Calculated properties

Crystal & Space group & Case & Functional & Remark & Result \\
\hline
Sn3TaSe6Te2 & P2/m & - & r2SCAN+rVV10 & - & density of electronic states g(E) within roughly 0.4 eV on either side of the Fermi level 0.223 states/eV per atom \\
Ta2Co & I4/mcm & -3% biaxial strain in the (001) plane & GGA-PBEsol & without LO-TO splitting & highest phonon wavenumber at q = 0 (without LO–TO splitting) 322 cm⁻¹ \\
LiMgH3 & R3c & +2.25% shear strain between [11-20] and [1-100] & DFT-LDA & - & calculated E_gap 3.7 eV \\
Ba3SiSe5 & I4/mcm & - & GGA-PBEsol & without LO-TO splitting & highest phonon wavenumber at q = 0 (without LO–TO splitting) 435 cm⁻¹ \\
Sc6As2PSe3 & C2/m & +1.2% uniaxial strain along [100] & PET-OMat-S (machine-learned potential) & - & mean atomic volume 20 Å3/atom \\
Cu6SnWSe4S4 & Imm2 & - & HSE06 hybrid DFT & - & mean atomic volume 22 Å3/atom \\
Ca2TeCl2 & P-3m1 & - & r2SCAN meta-GGA & - & electron effective mass 0.55 mₑ \\
L11 PdPt & R-3m & - & GGA-PBEsol & - & mean atomic volume 15 Å3/atom \\
Zr2Sn2PtS10 & P-3m1 & at 0.5 GPa & RS-DDH & - & calculated lowest direct band-gap energy E_dir 1.890 eV \\
Pt3RhCu2Al6 & I4mm & +2% biaxial strain in the (001) plane & HSE06 hybrid DFT & - & density of electronic states g(E) within roughly 0.4 eV on either side of the Fermi level 0.283 states/eV per atom; average in-plane stress (σxx + σyy)/2 (tensile > 0) 4.195 GPa \\
gallium monofluoride & Imma & - & rVV10 & without LO-TO splitting & highest phonon wavenumber at q = 0 (without LO–TO splitting) 334 cm⁻¹ \\
SrCaO2 & P4/mmm & at 8 GPa & GGA-PBEsol & without LO-TO splitting & highest phonon wavenumber at q = 0 (without LO–TO splitting) 412 cm⁻¹ \\
lithium oxide & Fm-3m & +1.5% uniaxial strain along [001] & PBEsol+D3(BJ) & - & calculated lowest direct band-gap energy E_dir 5.336 eV \\
Rb2SeCl6 & Fm-3m & - & GGA-PBEsol & - & enthalpy of formation -1.2 eV atom⁻¹ \\
Mg3ZnO4 & P4/nmm & - & SOGGA & - & mean atomic volume 9 Å3/atom \\
Mg3PtAu2 & P4/mmm & - & GGA-PBEsol & - & ρ(300 K) 7 micro-ohm cm \\